DFT results

Compound, Symmetry, Case, Functional, Remark, Result
nickel monosilicide, P4/nmm, -, r²SCAN, -, wavenumber of the lowest-lying optical phonon at the Brillouin zone centre (negative if imaginary) 195.7 cm⁻¹
ZnIn2SnP4, I-42m, -, DFT-LDA, -, hole effective mass (harmonic mean over directions) 0.130 m_e; VRH shear modulus G 38.57 GPa; E_VRH 98.56 GPa; elastic stiffness constant C11 107.2 GPa; elastic stiffness constant C12 56.53 GPa
Rb3CdH5, I4/mcm, under biaxial strain of +0.8% in the (001) plane, r²SCAN, -, calculated Eg^dir 3.661 eV
H4MgCdO4, P1, -, GGA-PBEsol, doubtful, hole effective mass (harmonic mean over directions) 1.171 m_e
HfZrInAl, P4mm, -, GGA-PBEsol, without LO-TO splitting, top zone-centre optical mode 306 cm⁻¹
MgPtIn, I4mm, -, DFT-LDA, -, density of states N(E) averaged over approximately EF ± 0.2 eV 0.292 states/eV per atom; average band velocity magnitude at EF 8.932 10⁵ m/s
ZnAlPSe, R3m, -, TPSS, -, hole effective mass (harmonic mean over directions) 0.321 m_e
27R-silicon carbide, R3m, uniaxial strain ε = -1.5% along [1-100], MEAM (force field), -, wavenumber of the lowest-lying optical phonon at the Brillouin zone centre (negative if imaginary) 84.21 cm⁻¹
Al2S2Se, Immm, -, rev-vdW-DF2, -, me* 0.50 m_e
TaMoIr2, I-4m2, -, HSE12s, -, V/N 15 Å³ per atom
SrAlPt2Ga4, Amm2, -, GGA-PBEsol, -, calculated electronic band gap 0.0 eV
MoTlOCl4, C2, under biaxial strain of +0.75% in the (100) plane, r2SCAN+rVV10, -, largest local spin magnetic moment μ_spin 0.466 μB; strain energy Es 0.362 meV atom⁻¹; direction-averaged in-plane stress σip (positive for tension) 0.324 GPa
zinc sulphide, P6_3mc, under biaxial strain of +1% in the (0001) plane, r²SCAN, -, out-of-plane strain ε⊥ for the (0001) orientation -0.609 %
MgAg2TiS4, I-4, -, GGA-PBEsol, -, static relative permittivity 11
CaLaAg2, Fm-3m, -, GGA-PBEsol, -, wavenumber of the lowest-lying optical phonon at the Brillouin zone centre (negative if imaginary) 59.47 cm⁻¹
Al2InP3, P6322, -2.4% biaxial strain in the (10-10) plane, r2SCAN+rVV10, -, V/N 17 Å³ per atom
Ca3Mg2Cu2P4, P-3m1, -, HSE, -, calculated Eg^dir 2.037 eV; hole effective mass (harmonic mean over directions) 0.228 m_e; VRH shear modulus G 49.33 GPa; E_VRH 119.2 GPa; elastic stiffness constant C11 154.0 GPa; elastic stiffness constant C12 44.18 GPa
rock-salt GaN, Fm-3m, +4.5% biaxial strain in the (110) plane, HSE, -, wavenumber of the lowest-lying optical phonon at the Brillouin zone centre (negative if imaginary) -158.6 cm⁻¹
Au2PdIn, I4/mmm, -, r²SCAN, -, density of states N(E) averaged over approximately EF ± 0.2 eV 0.338 states/eV per atom; average band velocity magnitude at EF 10.74 10⁵ m/s
Fr2KYI6, Fm-3m, -, r²SCAN, without LO-TO splitting, top zone-centre optical mode 166 cm⁻¹
Li2MgHgBi2, P-4m2, -, SCAN, doubtful: it includes the strain energy of another functional's geometry, ΔEf -0.4 eV atom⁻¹
Ta5Co, C2/m, -, r²SCAN, -, V/N 17 Å³ per atom
MgCd3Zn3Te7, R3m, -, GGA-PBEsol, without LO-TO splitting, top zone-centre optical mode 278 cm⁻¹
LaYCo, Immm, uniaxial strain ε = +1.6% along [100], HSE, -, calculated electronic band gap 0.0 eV